GaAl4PAs4 (space group Imm2), at 6 GPa | PBEsol | lowest optical phonon at the zone centre (negative if imaginary) 68.19 cm⁻¹